DFT results

compound	method	remark	result
splitting of surface-bound CO<sub>2</sub> into surface-bound CO and one oxygen adatom on the molybdenum/silicon-terminated (110) face of tetragonal MoSi<sub>2</sub>	rev-vdW-DF2	this method missed its lab check	reaction barrier measured from the adsorbed reactant 0.28 eV; E<sub>a</sub>,app (from the gas-phase reactant) -0.67 eV
the reaction SiI3N(CH3)2* → N(CH3)2* + SiI3* on Si-terminated TiSi(210) (axes b < c < a)	r2SCAN+rVV10//rev-vdW-DF2	the same calculation in rev-vdW-DF2 missed its lab check; only an estimate, as no saddle converged; further bonds break past the saddle	reaction barrier measured from the adsorbed reactant 0.93 eV; E<sub>a</sub>,app (from the gas-phase reactant) -0.40 eV
surface reaction CHCC_ads → CH_ads + C2_ads over Mo(321)	RPBE//rev-vdW-DF2	-	reaction barrier measured from the adsorbed reactant 0.95 eV
CCC* → C2* + C* on Ru(10-11)	rev-vdW-DF2	this method missed its lab check	reaction barrier measured from the adsorbed reactant 0.85 eV